Calculated properties

We ran r2SCAN on H_i defect in amorphous In-Sb oxide, cation ratio In:Sb = 5:1 (remark: a learned potential made the glass; not checked against measurements) and found that its standard deviation over sites of the lowest single-hop barrier (charge +1, the proton moves to another O) is 0.23 eV. We ran PBEsol on magnesium- and titanium-codoped wurtzite AlN, with 8.33% and 8.33% of cation sites occupied, respectively ((0001) layer, +1% biaxial strain, one quasi-random Al40Mg4Ti4N48 structure, lowest polarization-inversion path found with no constraint on the path, 48 formula units) (remark: not checked against measurements) and found that its switching barrier is 73.6 meV per formula unit. When solid Li(C12H25Si2)(tmeda) (C12H25Si2 has SMILES C[Si](C)(C)C1=C[C-]([Si](C)(C)C)CCC1) (molecular crystal, space group Pna21, 4 formula units per primitive cell, an ordered model of a disordered crystal) is calculated with PBE0-D4//rev-vdW-DF2 (remark: the same calculation in rev-vdW-DF2 missed its lab check on differences between like compounds), the static sublimation energy (no vibrations) is 107.9 kJ/mol, the sublimation enthalpy at 298 K (estimated as the static energy minus 2RT) is 102.9 kJ/mol and the D4 dispersion part of the static sublimation energy is 120.6 kJ/mol. When the reaction Ru(Me-amd)2(CO)2* + O* → Ru(CH3NC(CH3)NCH2)(Me-amd)(CO)2* + OH* on Ru(10-15) precovered with 5.9 O per nm² (1.69 nm² cell, Me-amd: N,N'-dimethylacetamidinate) is calculated with harmonic transition-state theory on r2SCAN+rVV10//rev-vdW-DF2 (remark: the same calculation in rev-vdW-DF2 missed its lab check on clean surfaces' barriers; the layer rearranges into a higher form than its reference, and a lower one may exist; the search may have missed a lower arrangement of the layer; may be too fast, as any rise to the separated fragments isn't counted), the log10 of the forward rate constant in s⁻¹ (200 °C, per site at unit coverages) is -7.1, the log10 of the forward rate constant in s⁻¹ (300 °C, per site at unit coverages) is -3.5 and the log10 of the forward rate constant in s⁻¹ (400 °C, per site at unit coverages) is -1.0. We ran HSE06 on the (La(Zr) + Y(Hf)) complex in ordered Hf0.5Zr0.5O2 (space group Pc, no. 7) (polar orthorhombic phase, Hf and Zr in alternate (001) planes, charge -1, spin 1/2, about C1 symmetry, nucleus: O with 1 O at 2.08 Å, 2 Hf at 2.19 to 2.34 Å and 2 Zr at 2.21 to 2.27 Å, 2.08 Å from the atom with the most spin) (remark: this charge is never the stable one) and found that its principal ¹⁷O hyperfine value (smallest in size) is -6.24 MHz, its principal ¹⁷O hyperfine value (middle in size) is -6.64 MHz, its principal ¹⁷O hyperfine value (largest in size) is -201 MHz and its core-polarization part of the isotropic ¹⁷O hyperfine coupling is 55.5 MHz. We ran RPBE//r2SCAN+rVV10 on the reaction H* + H* → H2(g) (recombinative desorption) at neighbouring atoms of two dimers in one row (Ge-H and Ge-H) on otherwise clean germanium(001)-2×1 with one gallium atom bonded to the first atom as its dimer partner (in-plane supercell area 2.56 nm²) (remark: not checked against measurements; includes a rearrangement after desorption) and found that its desorption energy of the gaseous product is -0.15 eV. When a Zn atom (bonded to 5 O at 1.99 to 2.19 Å) in amorphous In-Ga-Zn-O (In:Ga:Zn = 5:1:3) (pristine structure from quench run 6) is calculated with r2SCAN with semicore states (remark: such values missed their lab check; a learned potential made the glass), the quadrupole coupling C_Q of ⁶⁷Zn is 17.2 MHz. We ran PBEsol ΔSCF on r2SCAN+rVV10 geometries on a C atom (bonded to 3 H and N; one of 10 alike) of intact adsorbed Ta(NMe2)5 on amorphous HfO2 surface at a coverage of 6.7 OH per nm² (surface coverage 0.84 nm⁻²) (remark: not checked against measurements; one small patch, and a learned potential made the glass; a bond of the surface opens) and found that its core-level C 1s binding-energy shift (relative to C bonded to 3 H and N in gaseous Ta(NMe2)5) is -0.73 eV.